DFT results

Within ωB97M-V/SMD//B3LYP-D4, Nb–O bond cleavage in NbO(OH)₂-ONbO(OH)₂ (a cluster model of Nb₂O₅) by HCl in aqueous solution (3 additional explicit water molecules, 1 M preassociated etchant, incoming ligand binds to the metal first) (remark: this method missed its lab check; includes the metal's uptake of water; the metal may hold too few waters; forms with a further bridge, which can be much lower, were left out) is found to have a Gibbs free energy of the product complex relative to the separated reactants at 25 °C of -14.6 kJ mol⁻¹.
Within r2SCAN meta-GGA, an O atom (bonded to 2 Ga and 1 Zn; 3.46 Å from the defect) at interstitial H (charge -1; as a hydroxyl; nearest metals Ga at 2.4 Å, Ga at 2.5 Å, Zn at 2.5 Å, Ga at 2.7 Å and Ga at 2.9 Å) in amorphous gallium zinc oxide with an atomic Ga:Zn ratio of 1:1 (remark: such values missed their lab check; a learned potential made the glass; metals trap two of the electrons, and in HSE06 such forms are almost never as stable as charge +1; includes a lasting rearrangement of the glass) is found to have an oxygen-17 quadrupolar coupling C_Q of 4.16 MHz and a quadrupolar asymmetry parameter ηQ of 0.35.
gaseous ZrCl2(NEtMe) (name: dichloro(ethylmethylamido)zirconium) was studied in ωB97X-D3(BJ), where its Hirshfeld charge on Zr equals 0.52 e, its Hirshfeld partial charge on each chlorine atom equals -0.23 e, its NMeEt ligand charge (Hirshfeld) equals -0.05 e, its net Hirshfeld spin population at the Zr site equals 0.95, its spin population (Hirshfeld) of each chlorine atom equals 0.02 and its ethylmethylamido Hirshfeld spin population equals 0.01.
Within LDA on r²SCAN+rVV10 geometries, a T-phase (P42/nmc) ZrO₂ (112) film with 8 layers of metal ions and vacuum on both sides (NH₃ adsorbed on both surfaces at 1 per 37 Å² each, indexed to lattice parameters 3.6, 3.6 and 5.2 Å) (remark: not checked against measurements; it may have no barrier to the lower form; sensitive to the arrangement of H; only metastable) is found to have an abs(E_vac(top face) − E_vac(bottom face)) of 0.15 eV.
The reaction Sn* + 4 F* + pyridine(g) → Sn vacancy + SnF4(py)(g) (py = pyridine) at a top Sn atom (originally bonded to 6 F) on SnF₄ surface with (001) orientation (lateral cell area of 1.65 nm²) was studied in r²SCAN+rVV10 (remark: not checked against measurements), where its energy of the overall reaction per atom removed equals 3.11 eV.
Within HISS, a threefold-coordinated Si atom bonded to two Ge and one Si close to the interface between a HfO₂/SiO₂ bilayer and Si₀.₇₅Ge₀.₂₅(001) epitaxially strained to Si (0.6 Å into the Si0.75Ge0.25 from interface 4, the lower (001) face of Si0.75Ge0.25 against SiO2, total charge 0, reaction: Si-H + NH3 → Si-NH2 + H2) (remark: one path at one site in one model; the bonds that change differ from those named; an end point may not be fully relaxed; not checked against measurements) is found to have an IS energy vs. isolated neutral passivated site + NH₃(g) of 0.79 eV.
Within r²SCAN on r²SCAN+rVV10 geometries, the adsorbed product of the step MoO2Cl* → MoO2* + Cl* (earlier: MoO2Cl2 dissociates at its bond to Cl) on W(110) (clean surface) (0.88 nm⁻² coverage) (remark: the product may have lower forms) is found to have a work function with the adsorbate present of 4.15 eV.
Within B2GP-PLYP-D3(BJ)//ωB97X-D3(BJ), dissociative electron attachment to gas-phase W(NH₂)₂ forming NH₂⁻ and W(NH₂) (remark: not checked against measurements; a ground state's spin is unsure) is found to have a reaction threshold energy from thermochemistry at 0 K of 3.32 eV.
The reaction GeH4 → GeH3* + H* (with the H going to the surface's O) on a-HfO₂ (6.7 OH/nm²) (at a gas pressure of 10 Pa, in a 1.19 nm² simulation cell) was studied in transition-state theory on optB88-vdW//r²SCAN+rVV10 (remark: r2SCAN+rVV10 missed its lab check on sticking probabilities; a by-product's leaving isn't counted; one patch of a glass that a learned potential made; other bonds change too; the product can fall back, so it assumes a further step that takes 1 s; with estimated vibrations), where its log₁₀ of the net reaction rate per surface site (s⁻¹) at 150 °C, side reactions ignored equals -18.6, its log₁₀ of the net reaction rate per surface site (s⁻¹) at 250 °C, side reactions ignored equals -17.6, its log₁₀ of the net reaction rate per surface site (s⁻¹) at 350 °C, side reactions ignored equals -16.9 and its log₁₀ of the net reaction rate per surface site (s⁻¹) at 450 °C, side reactions ignored equals -16.5.
Within r²SCAN-D4//PBE0-D3(BJ), the gas-phase reaction TaEt2 → TaEt + Et is found to have a bond-breaking enthalpy at 298 K of 296.4 kJ mol⁻¹.
Within HISS, Cl on O's site in amorphous In-Ga-Zn oxide (In:Ga:Zn = 3:2:1) (at an O site originally bonded to Ga at 1.86 Å, Ga at 1.95 Å, In at 2.15 Å, Fermi level at the conduction band minimum, against ½Cl2 and ½O2) (remark: a learned potential made the glass; not checked against measurements; one site in one model; includes a lasting rearrangement of the glass) is found to have a formation energy in charge state +1 of 1.24 eV and a formation energy in charge state -1 of 3.05 eV.
Within LAK on r²SCAN geometries, an O atom (bonded to 2 In and 1 Ga; 2.75 Å from the defect) at interstitial H (charge +1; as a hydroxyl; nearest metals Zn at 2.4 Å, In at 2.5 Å, Ga at 2.6 Å, Ga at 2.9 Å and In at 2.9 Å) in amorphous InGaZnO_x (In/Ga/Zn molar ratio 3/1/2) (remark: such values missed their lab check; a learned potential made the glass; includes a lasting rearrangement of the glass) is found to have an oxygen-17 quadrupolar coupling C_Q of 4.90 MHz.
Within transition-state theory on r²SCAN+rVV10, tetrakis(dimethylamido)hafnium adsorbed on a full inhibitor layer of (dimethylamino)trimethylsilane (bound by SiMe3(NMe2) + H* → SiC3H9* + C2H7N; 2.7 per nm²), less one molecule per cell, on a-Al₂O₃ (7.2 OH/nm²) (at a gas pressure of 10 Pa, in a 1.11 nm² simulation cell) (remark: not checked against measurements; one patch of a glass that a learned potential made; the slab has a lower form; with estimated vibrations) is found to have a log10(equilibrium coverage) of the molecularly adsorbed species at 250 °C, as a fraction of sites and with reactions neglected of -6.0.
adsorbed CH₃CCH on Al/Sc-terminated Al₃Sc(111) was studied in detailed balance with unit sticking on rev-vdW-DF2 (remark: this method missed its lab check on binding energies), where its log10(k_des/s⁻¹) at 200 °C equals -5.9, its log10(k_des/s⁻¹) at 300 °C equals -1.9 and its log10(k_des/s⁻¹) at 400 °C equals 0.8.
ZrO₂:Ti (Pca2₁, Ti on 6.25% of cation sites) ((001) film, -3% biaxial strain, Zr₃₀Ti₂O₆₄ SQS cell, single domain, axis 1 = long axis, axis 3 ∥ P (fluorite reference)) was studied in DFT-LDA (remark: not checked against measurements), where its elastic modulus C11 equals 484 GPa, its elastic modulus C22 equals 390 GPa, its elastic modulus C33 equals 421 GPa, its elastic modulus C23 equals 164 GPa, its elastic modulus C13 equals 159 GPa and its elastic modulus C12 equals 233 GPa.
Within harmonic transition-state theory on rev-vdW-DF2, the surface reaction NH_ads + O_ads → OH_ads + N_ads on Mo(111) (remark: this method missed its lab check on barriers) is found to have a log10 of the forward rate coefficient in s⁻¹ per surface site at 200 °C, for unit coverages of the reactants of 7.9, a log10 of the forward rate coefficient in s⁻¹ per surface site at 300 °C, for unit coverages of the reactants of 8.8, a log10 of the forward rate coefficient in s⁻¹ per surface site at 400 °C, for unit coverages of the reactants of 9.4 and a log₁₀(k_−1/s⁻¹), reverse step, per site with θ = 1 for each reacting adsorbate, T = 300 °C of 10.6.
Within r2SCAN meta-GGA, a Zn atom (bonded to 3 O and 1 H; to 4 O without the defect; 1.75 Å from the defect) at interstitial H (charge -1; as H on metal; nearest metals Zn at 1.7 Å, Zn at 1.8 Å, Zn at 2.2 Å, Zn at 2.7 Å and Zn at 2.9 Å) in amorphous InGaZnO_x (In/Ga/Zn molar ratio 1/1/4) (remark: such values missed their lab check; a learned potential made the glass; usually not the lowest form at this charge) is found to have a ⁶⁷Zn NMR quadrupolar coupling parameter C_Q of 12.5 MHz and a quadrupolar asymmetry parameter ηQ of 0.66.
Within r²SCAN-D4//ωB97X-D3(BJ), dissociative electron attachment to gas-phase Zn(O₂CH)₂ forming O₂CH⁻ and Zn(O₂CH) (remark: not checked against measurements) is found to have a reaction threshold energy from thermochemistry at 0 K of 0.97 eV.
Within rev-vdW-DF2, the reaction cod* → cyclo[CH2CH2CHCHCH2CHCHCH]* + H* on Cu(111) (cod: 1,5-cyclooctadiene) is found to have a C-H bond length in the transition state (breaking bond) of 1.67 Å, an absolute value of the transition-state imaginary frequency, frozen slab of 967 cm-1, a net charge on the adsorbate at the saddle point (Bader partitioning) of -0.21 e and a zero-point energy contribution to the forward activation barrier of -0.18 eV.
P substituting for Li in ferroelectric lithium tantalate (space group No. 161) (Δμi = 0 for all elements, relative to the elemental phases) was studied in rev-vdW-DF2 with HSE06 band edges (remark: not checked against measurements), where its defect formation energy at mid-gap equals 1.06 eV and its stable charge state q at midgap EF equals 4 e.
Within HSE06 ΔSCF on r²SCAN+rVV10 geometries, a C atom (in a molecule with no bond to the surface; bonded to 3 H and C) of intact adsorbed butanal on a-SiO₂ (4.1 OH/nm²) (0.69 nm⁻² coverage) (remark: not checked against measurements; one small patch, and a learned potential made the glass; the surface is metastable, as it has a lower form; at best metastable, as a reacted form is lower) is found to have a core-level C 1s binding-energy shift (relative to C bonded to 3 H and C in gaseous butanal) of -0.88 eV.
Within PBEsol + transition-state theory with r²SCAN vibrations, dinickel silicide (space group No. 62) (at stoichiometry) (remark: the same calculation in r2SCAN missed its lab check on diffusion in compounds; a lower path may exist) is found to have a local Arrhenius slope −kB ∂ln D/∂(1/T) at 300 °C for net-transport, non-tracer D of whole formula units along a of 2.93 eV, a common logarithm of the a-axis net-transport diffusivity (not the tracer value) of whole formula units in cm²/s at 100 °C of -41.3, a common logarithm of the a-axis net-transport diffusivity (not the tracer value) of whole formula units in cm²/s at 300 °C of -27.5 and a common logarithm of the a-axis net-transport diffusivity (not the tracer value) of whole formula units in cm²/s at 400 °C of -23.6.
Within PBEsol (partly with r²SCAN force constants) + T-matrix and Boltzmann transport, Nb substituting for In in indium gallium zinc oxide (space group No. 160) (modeled as ordered, q = +2 defects at 1E20/cm³, no phonon scattering by electrons or holes) (remark: the same calculation in r2SCAN missed its lab check on dopants that give free carriers; the change in the bonds probably reaches beyond the atoms calculated; the real, disordered material conducts heat much less well) is found to have a mean phonon-defect scattering rate at 0.5 THz (mass perturbation only) of 0.00060 ns⁻¹, a mean phonon-defect scattering rate at 1 THz (mass perturbation only) of 0.0095 ns⁻¹, a mean phonon-defect scattering rate at 1.5 THz (mass perturbation only) of 0.056 ns⁻¹, a mean phonon-defect scattering rate at 2 THz (mass perturbation only) of 0.16 ns⁻¹, a mean phonon-defect scattering rate at 3 THz (mass perturbation only) of 11 ns⁻¹ and a mean phonon-defect scattering rate at 4 THz (mass perturbation only) of 4.3 ns⁻¹.
Within r2SCAN meta-GGA, a Ga atom (bonded to 4 O at 1.80 to 1.93 Å) (the higher in coupling of 2 such) in amorphous InGaZnO_x (In/Ga/Zn molar ratio 2/1/1) (undefected host, quenched structure no. 5) (remark: such values missed their lab check; a learned potential made the glass) is found to have a ⁷¹Ga quadrupole coupling constant (C_Q) of 22.7 MHz and a quadrupolar asymmetry parameter ηQ of 0.61.
Within HSE06-D3(BJ)//r²SCAN+rVV10, a neutral N atom on Si's site in H-covered 4H-SiC(0001) (0.98 nm² cell) (remark: r2SCAN+rVV10 missed its lab check; the dopant has lost some of that site's bonds) is found to have a segregation energy from the fifth atomic layer to the top atomic layer, with that site's H gone to the gas as ½ H2 (negative if favourable) of -1.99 eV.
Within r²SCAN+rVV10, a pseudomorphic Zn film on Mg(0001) (remark: this method missed its lab check on wetting) is found to have a per-atom energy of deposited monolayer 1 relative to the unstrained bulk metal (negative if the film wets the substrate) of 0.45 eV, a ΔE per atom for adding monolayer 2 from unstrained bulk metal of 0.19 eV, a ΔE per atom for adding monolayer 3 from unstrained bulk metal of 0.15 eV, an energy per unit area to cover the bare substrate with one monolayer taken from the bulk metal of 0.83 J m⁻², an Eb(1 ML) = (E_slab + N E_atom − EML/slab)/N of 1.23 eV and a subsurface burial energy of the first monolayer, per atom (negative if burial is favored) of -0.32 eV.
Within r2SCAN meta-GGA, wurtzite AlN co-doped with Zn (16.7% of cation sites) and Si (16.7% of cation sites) (zero pressure, single Al₃₂Zn₈Si₈N₄₈ SQS realization, uniform (no nucleation or domain walls) switching through the layered hexagonal structure) (remark: not checked against measurements) is found to have a polarization switching barrier of 342.2 meV per formula unit, a relative energy of the reversed state (initial state = 0, dopants not redistributed) of 0.1 meV per formula unit and a spontaneous polarisation along c, taken as half the switched charge of 137.7 μC/cm2.
the gas-phase dissociative electron attachment e⁻ + BH2(iPr) → BH(iPr)⁻ + H was studied in PBE0-D3(BJ)//ωB97X-D3(BJ) (remark: not checked against measurements; a ground state's spin is unsure), where its reaction threshold energy from thermochemistry at 0 K equals 4.23 eV.
the first intermediate in the aqueous cleavage of the Si-N bond of Si(CH3)(NH2)2-NHSiH3 (a cluster model of SiCN) by acid hydrolysis with H3O⁺ (3 further explicit waters, etchant at 1 mol/L, associative path; at this point: adduct) was studied in ωB97M-V/SMD//B3LYP-D4, where its Si(central)–N(leaving) Wiberg index equals 0.78, its intrinsic atomic orbital partial charge on the central silicon atom equals 1.65 e, its leaving-nitrogen IAO charge equals -1.18 e and its new-bond Si–O Wiberg index equals 0.38.
B on Si's site next to a vacancy of N in Si2N2O (space group Cmc21) (charge 0, C1 symmetry, local vibrational mode: the 2nd highest of 2, mostly of atoms other than the defect's B, in a phonon gap) was studied in r2SCAN meta-GGA (remark: its lab check passed, but had no case like this; may lie within the host's longitudinal optical band), where its harmonic vibrational wavenumber equals 791 cm-1 and its mode wavenumber in the harmonic approximation (defect B as B-10 rather than B-11) equals 795 cm-1.
gaseous SiBrCl3 (10 Pa mixed with 100 Pa of N₂) was studied in unimolecular rate theory on ωB97M-V//PBE0-D3(BJ) (remark: this method missed its lab check on main-group rates), where its log k upper limit (base 10, k in s⁻¹) for total one-step unimolecular decomposition at 100 °C equals -36.1, its log k upper limit (base 10, k in s⁻¹) for total one-step unimolecular decomposition at 200 °C equals -25.2, its log k upper limit (base 10, k in s⁻¹) for total one-step unimolecular decomposition at 300 °C equals -18.3 and its log k upper limit (base 10, k in s⁻¹) for total one-step unimolecular decomposition at 400 °C equals -13.5.
A Cl atom (bonded to 3 F) of gaseous chlorine trifluoride (ClF3) (molecule in vacuo) was studied in HSE06 ΔSCF on r²SCAN+rVV10 geometries, where its Cl 2p3/2 core-electron binding energy (CEBE) relative to vacuum after calibration to a single measured line equals 213.12 eV and its Cl 2p3/2 binding energy shift relative to Cl bonded to H in gas-phase HCl equals 5.73 eV.